1. beta-cristobalite SiO₂ [#122], Cr at the Si position, 1-in-16 replacement: r2SCAN+rVV10 net spin magnetization integrated over the cell 2 μ_B, largest on-site spin moment 1.612 μ_B